Computed values

With r²SCAN, we obtain for Ag diffusion along the coincidence interface of Rh(111) with Al-terminated α-Al2O3(0001) (near-coincidence 3:1 cell, rotated through 30°, Al2O3 layer under -2.2% and -2.2% in-plane strain) (remark: this method missed its lab check; an idealized interface; the cell's two interfaces act on each other across the thin layer) an E_segr vs the solute in its ground-state site in bulk Rh (<0 = bound) of -0.35 eV.
With r²SCAN, we obtain for grain-boundary diffusion of Ta along the Σ11 (113)[1-10] symmetric tilt boundary of fcc Rh (remark: this method missed its lab check) an E_segr vs the solute in its ground-state site in bulk Rh (<0 = bound) of -0.02 eV.
Calculations on S diffusion along the coincidence interface of Rh(111) with bcc Ta(110) (6:5 coincidence cell, rotation angle 19.5°, Ta strained by -0.4% and -2.4%) with r²SCAN (remark: this method missed its lab check; an idealized interface; may depend on the cell's width; metastable, as the host can rebuild around the defect; the defect probably lies lower away from the interface) yield an E_segr vs the solute in its ground-state site in bulk Rh (<0 = bound) of -0.98 eV.
With r²SCAN, we obtain for tantalum diffusion along the coincidence-site-lattice interface between rhodium (111) and nitrogen-terminated TiN(111) (near-coincidence 16:13 cell, rotated through 13.9°, TiN layer under -0.4% and -0.4% in-plane strain) (remark: this method missed its lab check; an idealized interface) an E_segr vs the solute in its ground-state site in bulk Rh (<0 = bound) of -0.95 eV.
Calculations on Si diffusion along the coincidence interface of Rh(111) with β-Si3N4(0001) (matched at 25:3 surface cells, rotated by 30°, Si3N4 strained by 2% and 2%) with RPBE (remark: the same calculation in r2SCAN missed its lab check; an idealized interface) yield an E_segr vs the solute in its ground-state site in bulk Rh (<0 = bound) of -0.83 eV.